Task: estimate the AM05 result for a (11-20) film of NiAs (about 7 Å thick).
Answer: density of states within about 0.2 eV of the Fermi level 0.608 states/eV per atom